DFT results

| crystal | system | theory | remark | result |
|---|---|---|---|---|
| In2O3 (Ia-3) with S on 2.08% of the O sites (9.5×10²⁰ cm⁻³) | periodic array of neutral dopants, at the undoped r2SCAN lattice, no spin-orbit coupling | TASK on r²SCAN geometries | not checked against measurements | ΔE on doping of the lowest split VBM level -0.085 eV; lowest-sublevel spectral weight of the split valence band edge E$_v$ 18 %; shift caused by doping in the second lowest of the levels split from the top of the valence band 0.003 eV; spectral weight of the second-lowest sublevel of the split valence band edge 69 % |
| Si$_3$Ge (space group P-4m2) in which In replaces 3.12% of the Ge atoms (3.8×10²⁰ cm⁻³) | chemically ordered alloy, periodic neutral impurities, r2SCAN lattice of the undoped host, spin-orbit coupling neglected | HSE06 on r²SCAN geometries | not checked against measurements | ΔE on doping of the lowest split VBM level -0.395 eV; lowest-sublevel spectral weight of the split valence band edge E$_v$ 17 %; shift caused by doping in the second lowest of the levels split from the top of the valence band 0.156 eV; spectral weight of the second-lowest sublevel of the split valence band edge 82 % |
| β-Ga$_2$O$_3$ (space group C2/m) doped with 6.3×10²⁰ cm⁻³ Se substituting for 1.11% of the O | periodic neutral doping, site next to 3 Ga atoms (1 tetrahedral), host r2SCAN lattice, without spin-orbit coupling | LAK on r²SCAN geometries | not checked against measurements | ΔE on doping of the lowest split VBM level -0.040 eV; lowest-sublevel spectral weight of the split valence band edge E$_v$ 72 %; shift caused by doping in the second lowest of the levels split from the top of the valence band 0.136 eV; spectral weight of the second-lowest sublevel of the split valence band edge 8 %; third-lowest valence band edge sublevel shift on doping 0.682 eV; spectral weight of the third-lowest VBM-derived level 7 % |
| MgZnO2 (Pmc21) with F on 1.56% of the O sites (6.6×10²⁰ cm⁻³) | ordered alloy, periodic array of neutral dopants, site beside 2 Mg and 2 Zn, at the undoped r2SCAN lattice, site symmetry m, no spin-orbit coupling | LAK on r²SCAN geometries | not checked against measurements; another form is close in energy, and other methods may prefer it | ΔE on doping of the lowest split VBM level -0.056 eV; lowest-sublevel spectral weight of the split valence band edge E$_v$ 30 %; shift caused by doping in the second lowest of the levels split from the top of the valence band 0.021 eV; spectral weight of the second-lowest sublevel of the split valence band edge 61 % |
| substitutionally Si-doped Zn$_2$SnO$_4$ (P$_{4122}$) (12.5% of Zn sites, 3.1×10²¹ cm⁻³) | dopants: neutral and periodic, site neighbors: 4 O, lattice: undoped r2SCAN, site symmetry: 1, SOC: off | LAK on r²SCAN geometries | not checked against measurements; the host is distorted throughout the cell; the valence band edge is ill-defined | ΔE on doping of the lowest split VBM level -0.498 eV; lowest-sublevel spectral weight of the split valence band edge E$_v$ 10 %; shift caused by doping in the second lowest of the levels split from the top of the valence band 0.007 eV; spectral weight of the second-lowest sublevel of the split valence band edge 18 %; third-lowest valence band edge sublevel shift on doping 0.156 eV; spectral weight of the third-lowest VBM-derived level 28 % |
| HfS2 (P-3m1) with P on 2.08% of the S sites (6.2×10²⁰ cm⁻³) | bulk layered crystal, periodic array of neutral dopants, at the undoped r2SCAN+rVV10 lattice, no spin-orbit coupling | TASK on r²SCAN+rVV10 geometries | not checked against measurements; the valence band edge is ill-defined | ΔE on doping, lowest split VBM level (minority spin) -0.185 eV; spectral weight of the lowest minority-spin level formed by the splitting of the top of the valence band 30 %; energy of the second-lowest minority-spin VBM-derived level relative to the undoped VBM -0.001 eV; host VBM character of the second-lowest VBM-derived minority-spin level 43 %; third-lowest split VBM level, shift on doping, minority spin 0.660 eV; spectral weight of the third-lowest split valence-band-edge level in the minority-spin channel 23 % |
| Zn2SnO4 (P4122) with W on 25% of the Sn sites (3.1×10²¹ cm⁻³) | periodic array of neutral dopants, at the undoped r2SCAN lattice, no spin-orbit coupling | TASK on r²SCAN geometries | not checked against measurements | energy shift on doping of the lowest component of the split valence band maximum in the majority-spin channel -0.197 eV; majority-spin spectral weight of the lowest VBM sublevel 20 %; shift of the second-lowest majority-spin VBM-derived level upon doping 0.017 eV; majority-spin spectral weight carried by the second-lowest level arising from the splitting of the valence band maximum (VBM) 74 % |
| Cu-substituted ZnTe (F-43m, Zn-site dopant fraction 6.25%, dopant concentration 1.1×10²¹ cm⁻³) | neutral dopant repeated periodically, cell clamped at the dopant-free r2SCAN+rVV10 lattice, SO coupling ignored | LAK on r²SCAN geometries | not checked against measurements | ΔE on doping of the lowest split VBM level -0.600 eV; lowest-sublevel spectral weight of the split valence band edge E$_v$ 11 %; shift caused by doping in the second lowest of the levels split from the top of the valence band 0.227 eV; spectral weight of the second-lowest sublevel of the split valence band edge 87 % |
| 4H-SiC (space group P6₃mc) with 1.56% of the C atoms replaced by Cd (7.6×10²⁰ cm⁻³) | dopants: neutral and periodic, site: hexagonal, neighbors: 4 Si, lattice: undoped r2SCAN, site symmetry: 3m, SOC: off | r²SCAN | not checked against measurements | energy shift on doping of the lowest component of the split valence band maximum in the majority-spin channel -0.109 eV; majority-spin spectral weight of the lowest VBM sublevel 87 %; shift of the second-lowest majority-spin VBM-derived level upon doping 1.769 eV; majority-spin spectral weight carried by the second-lowest level arising from the splitting of the valence band maximum (VBM) 7 % |
| InAs (space group F-43m) doped with 5.6×10²⁰ cm⁻³ Cl occupying 3.12% of the As sublattice | periodic array of neutral dopants, at the undoped r2SCAN+rVV10 lattice, site symmetry mm2, no spin-orbit coupling | LAK on r²SCAN geometries | not checked against measurements; the host is distorted throughout the cell | ΔE on doping of the lowest split VBM level -0.090 eV; lowest-sublevel spectral weight of the split valence band edge E$_v$ 59 %; shift caused by doping in the second lowest of the levels split from the top of the valence band 0.045 eV; spectral weight of the second-lowest sublevel of the split valence band edge 28 % |
| silicon-doped c-SrTiO$_3$ (Pm-3m) (Si on 12.5% of Ti sites, 2.1×10²¹ Si atoms per cm³) | regularly spaced neutral dopants, constrained to the pristine r2SCAN cell, no SO coupling | r²SCAN | not checked against measurements | ΔE on doping of the lowest split VBM level 0.000 eV; lowest-sublevel spectral weight of the split valence band edge E$_v$ 21 %; shift caused by doping in the second lowest of the levels split from the top of the valence band 0.151 eV; spectral weight of the second-lowest sublevel of the split valence band edge 77 % |
| heavily Tl-doped In$_2$O$_3$ (Ia-3) with 1.56% substitution on the In sublattice (4.8×10²⁰ cm⁻³) | dopants: neutral and periodic, site neighbors: 6 O, lattice: undoped r2SCAN, site symmetry: 2, SOC: off | TASK on r²SCAN geometries | not checked against measurements; another form is close in energy, and other methods may prefer it | ΔE on doping of the lowest split VBM level -0.008 eV; lowest-sublevel spectral weight of the split valence band edge E$_v$ 81 %; shift caused by doping in the second lowest of the levels split from the top of the valence band 0.054 eV; spectral weight of the second-lowest sublevel of the split valence band edge 19 % |
| anatase TiO2 (I41/amd) with Si on 6.25% of the Ti sites (1.8×10²¹ cm⁻³) | periodic array of neutral dopants, at the undoped r2SCAN lattice, no spin-orbit coupling | r²SCAN | not checked against measurements | ΔE on doping of the lowest split VBM level -0.039 eV; lowest-sublevel spectral weight of the split valence band edge E$_v$ 53 %; shift caused by doping in the second lowest of the levels split from the top of the valence band 0.208 eV; spectral weight of the second-lowest sublevel of the split valence band edge 41 % |
| germanium-doped diamond (Fd-3m, 3.12% of C sites substituted, 5.5×10²¹ cm⁻³) | regularly spaced neutral dopants, constrained to the pristine r2SCAN cell, no SO coupling | LAK on r²SCAN geometries | not checked against measurements | ΔE on doping of the lowest split VBM level -2.004 eV; lowest-sublevel spectral weight of the split valence band edge E$_v$ 10 %; shift caused by doping in the second lowest of the levels split from the top of the valence band 0.384 eV; spectral weight of the second-lowest sublevel of the split valence band edge 84 % |
| β-Ga$_2$O$_3$ (space group C2/m) doped with 6.3×10²⁰ cm⁻³ S substituting for 1.11% of the O | periodic neutral doping, site next to 3 Ga atoms (1 tetrahedral), host r2SCAN lattice, without spin-orbit coupling | LAK on r²SCAN geometries | not checked against measurements | ΔE on doping of the lowest split VBM level -0.034 eV; lowest-sublevel spectral weight of the split valence band edge E$_v$ 71 %; shift caused by doping in the second lowest of the levels split from the top of the valence band 0.372 eV; spectral weight of the second-lowest sublevel of the split valence band edge 15 % |
| magnesium-doped silicon (Fd-3m) with a substitutional dopant concentration of 3.9×10²⁰ cm⁻³ (0.781 at.%) | regularly spaced neutral dopants, constrained to the pristine r2SCAN cell, no SO coupling | TASK on r²SCAN geometries | not checked against measurements; its carriers are neither clearly free nor bound; the valence band edge is ill-defined | ΔE on doping, lowest split VBM level (minority spin) -0.204 eV; spectral weight of the lowest minority-spin level formed by the splitting of the top of the valence band 59 %; energy of the second-lowest minority-spin VBM-derived level relative to the undoped VBM 0.449 eV; host VBM character of the second-lowest VBM-derived minority-spin level 39 % |
| InAlP$_2$:C (P-4m2, 12.5% of Al sites, [C] = 1.4×10²¹ cm⁻³) | chemically ordered alloy, neutral supercell dopants, host r2SCAN lattice constants, m site symmetry, SOC neglected | TASK on r²SCAN geometries | not checked against measurements; another form is close in energy, and other methods may prefer it; the valence band edge is ill-defined | energy shift on doping of the lowest component of the split valence band maximum in the majority-spin channel 0.035 eV; majority-spin spectral weight of the lowest VBM sublevel 45 %; shift of the second-lowest majority-spin VBM-derived level upon doping 0.208 eV; majority-spin spectral weight carried by the second-lowest level arising from the splitting of the valence band maximum (VBM) 14 %; shift on doping of the third-lowest level into which the valence band edge splits, majority spin 0.680 eV; third-lowest split VB-edge level spectral weight, majority spin 20 % |
| InAs (F-43m) with Sn on 1.56% of the As sites (2.8×10²⁰ cm⁻³) | periodic array of neutral dopants, at the undoped r2SCAN+rVV10 lattice, no spin-orbit coupling | r²SCAN | not checked against measurements; its carriers are neither clearly free nor bound; the valence band edge is ill-defined | ΔE on doping of the lowest split VBM level -0.226 eV; lowest-sublevel spectral weight of the split valence band edge E$_v$ 28 %; shift caused by doping in the second lowest of the levels split from the top of the valence band 0.147 eV; spectral weight of the second-lowest sublevel of the split valence band edge 71 % |
| SiGe (space group F-43m) doped with 7.3×10²⁰ cm⁻³ Zn occupying 3.12% of the Si sublattice | chemically ordered alloy, periodic neutral impurities, r2SCAN lattice of the undoped host, spin-orbit coupling neglected | LAK on r²SCAN geometries | not checked against measurements | ΔE on doping of the lowest split VBM level -0.590 eV; lowest-sublevel spectral weight of the split valence band edge E$_v$ 19 %; shift caused by doping in the second lowest of the levels split from the top of the valence band 0.293 eV; spectral weight of the second-lowest sublevel of the split valence band edge 79 % |
| Sn-substituted GaAs (F-43m, As-site dopant fraction 6.25%, dopant concentration 1.4×10²¹ cm⁻³) | regularly spaced neutral dopants, constrained to the pristine r2SCAN cell, no SO coupling | r²SCAN | not checked against measurements | ΔE on doping of the lowest split VBM level -0.692 eV; lowest-sublevel spectral weight of the split valence band edge E$_v$ 17 %; shift caused by doping in the second lowest of the levels split from the top of the valence band 0.346 eV; spectral weight of the second-lowest sublevel of the split valence band edge 81 % |
| heavily Mn-doped 4H-SiC (P6_3mc) with 2.78% substitution on the Si sublattice (1.3×10²¹ cm⁻³) | neutral dopant in a periodic supercell, quasi-cubic site with 4 C neighbors, undoped r2SCAN lattice parameters, 3m site symmetry, without SOC | LAK on r²SCAN geometries | not checked against measurements; another form is close in energy, and other methods may prefer it | energy shift on doping of the lowest component of the split valence band maximum in the majority-spin channel -0.124 eV; majority-spin spectral weight of the lowest VBM sublevel 84 %; shift of the second-lowest majority-spin VBM-derived level upon doping 1.628 eV; majority-spin spectral weight carried by the second-lowest level arising from the splitting of the valence band maximum (VBM) 11 % |
| Si-doped 2H-WSe$_2$ (P63/mmc) with 2.08% of Se sites substituted (6.7×10²⁰ cm⁻³) | neutral dopants periodically arranged in the layered bulk, cell fixed to the undoped r2SCAN+rVV10 one, spin-orbit interaction omitted | HSE06 on r²SCAN+rVV10 geometries | not checked against measurements | ΔE on doping of the lowest split VBM level -0.066 eV; lowest-sublevel spectral weight of the split valence band edge E$_v$ 90 %; shift caused by doping in the second lowest of the levels split from the top of the valence band 1.166 eV; spectral weight of the second-lowest sublevel of the split valence band edge 8 % |
| GaAlAs$_2$ (space group P-4m2) in which Cd replaces 6.25% of the Ga atoms (6.8×10²⁰ cm⁻³) | chemically ordered alloy, periodic neutral impurities, r2SCAN lattice of the undoped host, spin-orbit coupling neglected | LAK on r²SCAN geometries | not checked against measurements | ΔE on doping of the lowest split VBM level -0.523 eV; lowest-sublevel spectral weight of the split valence band edge E$_v$ 9 %; shift caused by doping in the second lowest of the levels split from the top of the valence band 0.122 eV; spectral weight of the second-lowest sublevel of the split valence band edge 90 % |
| cubic SrTiO3 (Pm-3m) with F on 1.23% of the O sites (6.2×10²⁰ cm⁻³) | periodic array of neutral dopants, at the undoped r2SCAN lattice, no spin-orbit coupling | LAK on r²SCAN geometries | not checked against measurements; forms that distort the whole host were lower | ΔE on doping of the lowest split VBM level -0.203 eV; lowest-sublevel spectral weight of the split valence band edge E$_v$ 11 %; shift caused by doping in the second lowest of the levels split from the top of the valence band -0.016 eV; spectral weight of the second-lowest sublevel of the split valence band edge 88 % |